DFT results

crystal, symmetry, case, functional, result
gold monosulfide, C2/m, "temperature: 600, bands: hse06, carriers: holes, doping: 19", phonons at Γ and the response to a field (r2SCAN+rVV10), low-frequency dielectric constant used as input to AMSET 11.7; effective polar optical phonon energy 32 meV
Ba2GeAs2P2, I212121, -, r2SCAN, atomic volume 28.4 A^3/atom
MnBe4, R-3m, -, r2SCAN, heat of formation -0.01 eV atom⁻¹
CuNb3O8, P-1, temperature: 300, r2SCAN, c-axis κ_lat at 300 K from first-principles Boltzmann transport (r²SCAN) 1.72 W m-1 K-1
ordered In0.5Al0.5F2, Cc, -, r2SCAN, calculated band gap 2.58 eV
Ca3WO6, P21/c, -, r2SCAN+U, density 5.17 g/cm³; signed distance to the hull of all other phases (positive above) 8 meV/atom
K2SeS4, C2/c, -, r2SCAN, density 2.25 g/cm³; signed distance to the hull of all other phases (positive above) 12 meV/atom; crystal binding energy relative to isolated atoms 2.98 eV atom⁻¹
As3Se2, R-3m, -, "Meep, on r2SCAN", extinction ratio of the wire-grid polariser at a wavelength of 193 nm 8.5 dB; wire-grid polarizer transmittance at 193 nm 26 %
(1 1 0)-oriented tetragonal chromium monoboride surface, I41/amd, non-spin-polarized, PBEsol, surface formation energy 3.33 J m⁻²
pyrite-type nickel diphosphide, -, -, "Meep, on r2SCAN", image contrast of the mask's dense lines 93.5 %; mask's best-focus shift between two pitches 10.7 nm
MgAl4S7, F-43m, -, r2SCAN, r2SCAN-calculated ε_inf 4.10
B20 PtGa, -, -, r2SCAN, density 14.76 g/cm³; signed distance to the hull of all other phases (positive above) 35 meV/atom; crystal binding energy relative to isolated atoms 4.92 eV atom⁻¹; DOS at E_F 0.22 per eV per atom
HgCdZn, I4mm, -, r2SCAN, magnetization M 0.00 Bohr magnetons per atom
Cs4Al2O4(O2), P-1, (3 1 -1)-oriented surface, r2SCAN, surface formation energy 0.51 J m⁻²
ordered Hg0.5Cd0.5AsP, P41, temperature: 300, Boltzmann equation in r2SCAN, "lattice thermal conductivity (κ_xx + κ_yy + κ_zz)/3 at 300 K (r2SCAN, BTE) 1.32 W m-1 K-1; minimum over directions of the lattice thermal conductivity κ_l at 300 K from r2SCAN Boltzmann transport 1.29 W m-1 K-1; ratio of maximum to minimum directional lattice thermal conductivity at 300 K from the Boltzmann transport equation with the r2SCAN functional 1.03; r2SCAN BTE mode-averaged phonon linewidth normalized by frequency at 300 K 1.88 %; relative coherence contribution to the lattice thermal conductivity at 300 K (BTE, r2SCAN) 5.91 %"
WFeGe, F-43m, temperature: 300, r2SCAN+rVV10, "c-axis κ_lat at 300 K from first-principles Boltzmann transport (r²SCAN) 36.13 W m-1 K-1; Δκ_L/κ_L from natural to isotopically pure composition (r2SCAN+vdW, 300 K) 5.0 %"
Au5Si3, Imm2, -, a learned potential, "energy of the lowest competing structure found in a search relative to this crystal (both relaxed with a machine-learning potential, not DFT) -125 meV/atom"
Sc3ZrN4, R-3m, -, r2SCAN, "electrical resistivity of a square nanowire 8 nm wide at 300 K (r2SCAN, with any SOC correction) 36.8 μΩ-cm; τ_Drude (300 K, r2SCAN, SOC-corrected where applicable) 12.7 fs; phonon contribution to the electrical resistivity at 77 K (Ziman formula) 1.02 μΩ-cm; r²SCAN intraband plasma frequency with spin-orbit coupling correction, if any 4.24 eV; phonon-limited TCR at 300 K (r2SCAN, including any SOC correction) 0.488 % per K; resistivity anisotropy ρ_max/ρ_min (r2SCAN, with any spin-orbit correction) 1.87"
La3NiO, Pnma, spin-orbit: if heavy, r2SCAN, "electrical resistivity of a square nanowire 8 nm wide at 300 K (r2SCAN, with any SOC correction) 163.7 μΩ-cm"
KNaLiP7, Pbca, -, r2SCAN, atomic volume 26.6 A^3/atom
SrCa2Co3N3, Pmmm, -, r2SCAN, density 4.58 g/cm³; signed distance to the hull of all other phases (positive above) 5 meV/atom; crystal binding energy relative to isolated atoms 4.50 eV atom⁻¹
WRe8C, Pmn21, -, r2SCAN, atomic volume 13.9 A^3/atom
ZnInN2, I-42d, -, r2SCAN+rVV10, incompressibility 143 GPa
Mo2C8O2NCl2F2, Amm2, -, r2SCAN, reflectance difference between polarizations at 633 nm 78 points